Simulation summary

[r²SCAN+rVV10 shifted to the HSE06 gap] Cs2CuNbS4 in Fddd: RI (long-wavelength limit) = 2.15, electronic dielectric constant = 4.61, optical constant n at 589 nm = 2.27, static electronic birefringence = 0.212, 589 nm birefringence = 0.266, Abbe number = 12